Crystal, Case, Theory, Remark, ΔETS relative to the clean surface (gas-phase reference for both) [eV]
the reaction Ru(acac)2(CO)2* + H* → Ru(acac)(CO)2* + Hacac* on Ru(0001) precovered with 5.0 H per nm², "1.59 nm² cell, Hacac: acetylacetone (enol), acac: acetylacetonate", RPBE//rev-vdW-DF2, "the search may have missed a lower arrangement of the layer; only an estimate, as no saddle converged; the clean surface's cell may differ in width; the clean surface's value is doubtful", 0.56
the reaction MoO2Cl2* + Si* → MoO2Cl* + SiCl* on Mo(110) precovered with 10.7 Si per nm², 1.12 nm² cell, optB88-vdW//rev-vdW-DF2, the same calculation in rev-vdW-DF2 missed its lab check on clean surfaces' barriers; the surface itself rearranges; the clean surface's value is doubtful, 2.70